First-principles data

We ran DFT (r2SCAN) on a N interstitial (N_i) in zinc-blende carborundum (3C polytype, charge -1, C1 symmetry, local vibrational mode: the 2nd highest of 2, mostly of atoms other than the defect's N) (remark: may lie within the host's longitudinal optical band) and found that its change in harmonic vibrational frequency on ¹⁵N labelling of the ¹⁴N atom of the defect is -2.3 cm^-1. We ran DFT (r2SCAN) on a Cl–H defect pair (Cl_S–H_i) in 2H-tungsten(IV) sulfide in P6_3/mmc (2H polytype, at the measured lattice, charge -1, Cs symmetry, local vibrational mode: the 3rd highest of 5) and found that its harmonic frequency shift on replacing the defect's hydrogen with deuterium is -246.0 cm^-1 and its H/D wavenumber ratio in the harmonic approximation on deuteration of the defect is 1.397. We ran DFT (r2SCAN) on a S–F defect pair (S_N–F_i) in wurtzite gallium mononitride in P6_3mc (charge 0, Cs symmetry, local vibrational mode: the 6th highest of 7, in a phonon gap) (remark: its lab check passed, but had no case like this) and found that its vibrational isotope shift Δν in the harmonic approximation with one S lying 2.35 Å from the defect's F changed from ³²S to ³⁴S is -2.6 cm^-1. When O on P's site next to O on P's site in zinc-blende GaP in F-43m (charge -2, C1 symmetry, local vibrational mode: the 3rd highest of 5, shared by the defect's O and O) is calculated with DFT (r2SCAN) (remark: the cell may be too small), the change in harmonic vibrational wavenumber when oxygen-18 replaces both oxygen-16 atoms of the defect is -22.8 cm^-1. When a Si–Zn defect pair (SiIn–ZnIn) in bixbyite diindium trioxide in Ia-3 (charge 0, C1 symmetry, local vibrational mode: the 4th highest of 4 found about its light atoms, mainly a stretch of O-Si) is calculated with DFT (r2SCAN) (remark: its lab check passed, but had no case like this; the structure may be metastable in r2SCAN), the isotopic shift Δν in the harmonic approximation (³⁰Si relative to ²⁸Si at the Si atom of the defect) is -5.1 cm^-1 and the ¹⁶O → ¹⁸O isotope shift of the harmonic frequency for an O atom 1.70 Å from the defect Si atom is -14.5 cm^-1. We ran DFT (r2SCAN) on a N–S defect pair (NP–SP) in zinc-blende indium monophosphide (charge +1, Cs symmetry, local vibrational mode: the 2nd highest of 3) and found that its change in harmonic vibrational frequency on ¹⁵N labelling of the ¹⁴N atom of the defect is -13.8 cm^-1. We ran DFT (r2SCAN) on a Ge–Si defect pair (GeLa–SiLa) in hexagonal lanthanum sesquioxide in P-3m1 (charge 0, C1 but nearly Cs symmetry, local vibrational mode: the 3rd highest of 4 found about its light atoms, mainly a stretch of O-Si) (remark: its lab check passed, but had no case like this) and found that its isotopic shift Δν in the harmonic approximation (³⁰Si relative to ²⁸Si at the Si atom of the defect) is -6.2 cm^-1 and its ¹⁶O → ¹⁸O isotope shift of the harmonic frequency for an O atom 1.66 Å from the defect Si atom is -27.9 cm^-1. When N on O's site next to Si on Y's site in cubic Y2O3 in Ia-3 (charge +4, C1 symmetry, local vibrational mode: the 6th highest of 6, shared by the defect's N and Si) is calculated with DFT (r2SCAN) (remark: its lab check passed, but had no case like this), the isotopic shift Δν in the harmonic approximation (³⁰Si relative to ²⁸Si at the Si atom of the defect) is -3.9 cm^-1, the change in harmonic vibrational frequency on ¹⁵N labelling of the ¹⁴N atom of the defect is -8.9 cm^-1 and the ¹⁶O → ¹⁸O isotope shift of the harmonic frequency for an O atom 1.48 Å from the defect N atom is -7.1 cm^-1.